crystal  space group  system  functional  remark  largest spin moment on one atom [μB]
ZnMoO4  P2/c  Se substituting for Zn, 1 in 4  r²SCAN  doubtful: two programs disagree under PBEsol  0.478